Calculated properties

Crystal	System	Functional	Remark	Segregation energy from a substitutional site in bulk Mo (negative if bound) (most stable site) [eV]
Be solute atom in the [001]-tilt Σ5 (210) symmetric grain boundary of bcc Mo	one solute atom per 0.89 nm²	r²SCAN	this method missed its lab check	-1.53